At the PBEsol + Landauer transport level, Mn-decorated Σ5 (210)[001] symmetric tilt GB in face-centred cubic Cu (substituting for Cu, 7.0 solute atoms per nm²) (remark: the same calculation in r2SCAN missed its lab check on pure metals' clean boundaries; what a magnetic solute adds depends strongly on the functional; may not be converged) shows a specific resistance added to the clean boundary's of 0.21 fΩ m², a specific resistance of 0.349 fΩ m², a mean electron reflection probability of 28.8 % and a Landauer conductance per area of 0.8253 ×10¹⁵ S/m².

According to HSE06 ΔSCF on r²SCAN+rVV10 geometries, an O atom (bonded to C and Si, and to Si of the surface; O-C 1.44 Å, O-Si 1.92 Å, O-surface Si 1.75 Å) of intact adsorbed Si(nPr)(OMe)3 on SiO2 (amorphous, dried, strained and exposed Si, free OH: 1.4/nm²) (coverage 0.69 per nm²) (remark: its lab check passed, but had no case like this; one small patch, and a learned potential made the glass; the surface is metastable, as it has a lower form) has a core-level O 1s binding energy (from the vacuum level of the adsorbate-free surface, calibrated to one measured line) of 539.43 eV and a core-level O 1s binding-energy shift (relative to the substrate's own line) of 1.27 eV.

According to scalar-relativistic r²SCAN, an isolated pair of neutral Ca and Ta atoms (lowest electronic state found, relative to the separate atoms) (remark: not checked against measurements; lacks spin-orbit coupling, which matters here) has an interaction energy (1 Å apart) of 140.2 eV, an interaction energy (1.1 Å apart) of 89.93 eV, an interaction energy (1.2 Å apart) of 58.51 eV, an interaction energy (1.3 Å apart) of 38.37 eV, an interaction energy (1.4 Å apart) of 25.01 eV and an interaction energy (1.5 Å apart) of 16.07 eV.

According to HISS, (O2)_i in low-density a-InGaZnO4 (ρ = 5.53 g cm⁻³) (at a site beside a void where it rests at charge 0 as a triplet O2 molecule, with O bonded to no metal, and O bonded to no metal) (remark: a learned potential made the glass; not checked against measurements, and a related check on crystals missed; one site in one model) has an effective correlation energy U of 0.36 eV.

According to ωB97X-D3(BJ), gaseous TiCl2(NEt2)⁻ (triplet, anion of: dichloro(diethylamido)titanium) has a Ti-Cl distance (center to ligand) of 2.377 Å, a Ti-N distance of 1.997 Å, a Cl-Ti-Cl angle of 129 degrees, a smallest Cl-Ti-N angle of 115 degrees and a largest Cl-Ti-N angle of 116 degrees.

According to r²SCAN on HSE06 geometries, As(N) in aluminum nitride (AlN) (charge +3, spin 1/2, about C1 symmetry, nucleus: Al with 3 N at 1.83 to 1.87 Å and 1 As at 2.28 Å, 2.28 Å from the atom with the most spin) (remark: the isotropic part lacks core polarization) has an isotropic ²⁷Al hyperfine coupling a of -14.1 MHz and an axial ²⁷Al hyperfine coupling b (A∥ = a + 2b) of 0.22 MHz.

At the r²SCAN+rVV10//rev-vdW-DF2 level, CH3CH(CH3)OH/Ru(0001) (remark: the same calculation in rev-vdW-DF2 missed its lab check) shows an adsorption energy (negative if bound) of -1.10 eV and a formation energy (against CH4(g), H2O(g) and H2(g)) of 1.27 eV.

At the rev-vdW-DF2//r²SCAN+rVV10 level, TaCl5 adsorbed on bare W(110) slab (1.13 nm² cell) (remark: this method missed its lab check on desorption) shows a molecular adsorption energy (negative if bound) of -4.07 eV.

At the ωB97X-D3(BJ) level, the insertion reaction WO2Cl2 + SiCl2 → WO2(SiCl3)Cl in the gas phase shows a reaction entropy at 298 K and 1 bar of -164.0 J/(mol K) and a zero-point contribution to the reaction enthalpy of 5.2 kJ/mol.

At the r²SCAN+rVV10 with HSE06 band edges level, Ce on W's site in 2H-WS2 (space group P63/mmc) (remark: such peaks were too low in GaN; not checked against measurements) shows an emission peak if radiative (hole capture at charge -2) of 0.80 eV.

At the PBEsol on r²SCAN+rVV10 geometries level, Al-doped 180° (010) domain wall (Al on the Hf site) in the polar orthorhombic Pca2_1 phase of HfO2 (with the tetragonal pattern reversed and the polar layers in register, which is locally Pbca, at -2% biaxial strain across the polar axis, charge -1, defect at (0, 0, 0) of the non-polar parent's cell, one defect per 52 Å² of wall, wall moving with oxygen crossing the cation plane) (remark: not checked against measurements; uncorrected for its images' field, which can attract the wall) shows a barrier for the wall to step through the defect (easier direction) of 0.585 eV, a barrier for the wall to step through the defect (harder direction) of 0.757 eV, a highest overall climb for the wall to pass the defect (easier direction) of 0.899 eV and a highest overall climb for the wall to pass the defect (harder direction) of 0.907 eV.

According to r²SCAN+rVV10, a free-standing (011) film of 8 cation layers cut from polar orthorhombic (Pca21) ZrO2 (polar axis c, with 2 H2O taken up on each face per 38 Å² cell) (remark: this method missed its lab check; includes the effect of the field from its faces' net charge; it may have no barrier to the lower form; rough, as the bare film leaves this phase; only metastable) has an energy change from the bare film (per H2O taken up, negative if favorable) of -1.269 eV.

According to r2SCAN, an O atom (neighbours In at 2.05 Å (which has 6 O), In at 2.05 Å (4 O), In at 2.14 Å (7 O), Ga at 2.25 Å (5 O); 3.05 Å from the defect) at an O vacancy (charge +1; the missing O was bonded to 3 In; nearest metals In at 2.0 Å, In at 2.0 Å, In at 2.4 Å, Ga at 3.2 Å and In at 3.5 Å) in amorphous In-Ga mixed oxide with a molar In-to-Ga ratio of 1:1 (remark: not checked against measurements; a learned potential made the glass; this form is never the stable one in HSE06) has an isotropic ¹⁷O hyperfine coupling of -57.3 MHz, a principal ¹⁷O hyperfine value (smallest in size) of -47.5 MHz, a principal ¹⁷O hyperfine value (middle in size) of -47.7 MHz and a principal ¹⁷O hyperfine value (largest in size) of -76.8 MHz.

According to one-shot HSE06 on r²SCAN+rVV10 orbitals and geometries, a t-HfO2 (100) slab in vacuum (P42/nmc, 8 cation layers) (indexed on a 3.6 × 3.6 × 5.2 Å cell, with 3 NH3 taken up on each face per 37 Å² cell) (remark: this method missed its lab check; some molecules are loosely bound and turn easily; sensitive to the arrangement of H; the k-mesh can miss a band edge) has an ionisation energy (from the bulk band edge, face with the higher vacuum level) of 6.17 eV and an ionisation energy (from the bulk band edge, face with the lower vacuum level) of 6.11 eV.

According to LDA, a bilayer of WSSe (Se-W-S from the bottom) on MoSSe (S-Mo-Se from the bottom) in AbA BcB stacking (sites lettered from the bottom, anions in capitals, strained to a common lattice) (remark: not checked against measurements) has a valence band maximum relative to the vacuum above of -5.959 eV and a conduction band minimum relative to the vacuum above of -4.657 eV.

According to DLPNO-CCSD(T)/CBS//B3LYP-D4 plus ωB97M-V/SMD solvation with no outer waters, the complexation reaction [Cu(H2O)4]⁺ + CO3²⁻ → [Cu(CO3)(H2O)2]⁻ + 2 H2O in water (ligand, in any protonation state: carbonate) (remark: the same calculation in ωB97M-V/SMD missed its lab check; the method's mean absolute error on like measurements is 9.5 log units) has a log10 of the binding constant at 25 °C of 15.9.

According to r2SCAN, an extra Cu atom in amorphous W36Si14N50 (relaxed from the largest voids, mean over sites) (remark: this method missed its lab check; a learned potential made the glass; the glass settled further at some sites; single hops understate the barrier to diffusion) has a barrier of the easiest single hop of 0.87 eV and a solution energy at the easiest hop's saddle (against bulk Cu) of 1.36 eV.

According to harmonic transition-state theory on RPBE//rev-vdW-DF2, the dissociation of MoOBr* into MoBr* and O* on the Si-terminated (112) surface of tetragonal MoSi2 precovered with 12.1 O atoms/nm² (1.24 nm² cell) (remark: the surface itself rearranges; the layer rearranges into a higher form than its reference, and a lower one may exist; the layer has a lower arrangement that the search missed; the barrier may be too high, as the path starts above the reactants' lowest state; may include a further rebuilding of the surface; may be too fast, as any rise to the separated fragments isn't counted) has a log10 of the forward rate constant in s⁻¹ (200 °C) of -12.7, a log10 of the forward rate constant in s⁻¹ (300 °C) of -8.2 and a log10 of the forward rate constant in s⁻¹ (400 °C) of -5.1.

At the transition-state theory on HSE06-D3(BJ)//r²SCAN+rVV10 level, the reaction OH* + AcOH → OAc* + H2O (AcOH = acetic acid) on amorphous Al2O3 with 7.2×10¹⁴ OH/cm² (1.11 nm² cell, gas at 10 Pa) (remark: r2SCAN+rVV10 missed its lab check on sticking probabilities; includes a surface proton's move; one patch of a glass that a learned potential made; the slab has a lower form; with estimated vibrations) shows a Arrhenius activation energy of the reaction from the adsorbed state (250 °C) of 0.59 eV and a log10 of the rate constant of the reaction from the adsorbed state in s⁻¹ (250 °C) of 7.7.

According to r2SCAN, carbon at the symmetric [-111] tilt boundary Σ7 (321) of fcc iridium (1.21 solute atoms per nm²) (remark: this method missed its lab check) has a segregation energy from its most stable site in bulk Ir (negative if bound) (most stable site) of -1.45 eV.

According to rev-vdW-DF2, lone rhenium atom on a free-standing one-layer 1H-TaS2 membrane with one vacant S column (two S atoms missing) (where it lands) (remark: the same calculation in r2SCAN+rVV10 missed its lab check) has a distance from the sheet's mid-plane of 1.30 Å.

According to ωB97M-V//ωB97X-D3(BJ), the gas-phase reaction e + CoCl2Br → CoClBr + Cl⁺ + 2e (remark: not checked against measurements) has a thermochemical threshold energy at 0 K of 14.62 eV.

At the r²SCAN ΔSCF level, a Ga atom (with a share of the trapped electrons; neighbours O at 1.88, 1.91 and 1.95 Å; nearest metal Ga at 2.51 Å; 3.58 Å from the defect) at interstitial H (charge -1; as a hydroxyl; nearest metals Ga at 2.4 Å, Ga at 2.6 Å, Ga at 2.7 Å, Ga at 2.8 Å and Ga at 2.9 Å) in amorphous form of Ga2O3 (remark: not checked against measurements; a learned potential made the glass; metals trap two of the electrons, and in HSE06 such forms are almost never as stable as charge +1; includes a lasting rearrangement of the glass; without the cell's charged background, about 0.2 eV higher per unit of positive charge) shows a core-level Ga 2p binding-energy shift (relative to its element's mean in the defect-free film) of -0.20 eV.

According to r²SCAN+rVV10, the reaction N-H* + HfCp(NMe2)3 → N-Hf(C5H5)(NMe2)2* + HNMe2 (HfCp(NMe2)3 = (cyclopentadienyl)tris(dimethylamido)hafnium) at a full inhibitor layer of CF3COOH (bound by CF3COOH + NH2* → C2O2F3* + NH3; 3.4 per nm²) on amorphous Si3N4 with 4.3 NH2 and 4.3 NH per nm² (1.16 nm² cell) (remark: not checked against measurements; from a constrained structure, not a true saddle; its edge-sharing tetrahedra may be unusually reactive; one patch of a glass that a learned potential made; the slab has a lower form) has a transition-state energy (relative to the separated reactants) of 1.67 eV, an activation barrier (from the adsorbed state) of 2.51 eV and a shift of the transition-state energy by the inhibitor (inhibited less uninhibited surface, each at its best site) of 2.15 eV.